Calculated properties

PET-MAD (a learned potential) gives O hopping along C(for Si⁴⁺)-O-Si⁴⁺ in amorphous SiO2, model A (across 1: Si-O-Si 119°) a ΔE of the hop of 6.1e-05 eV and a diffusion barrier of 1.28 eV.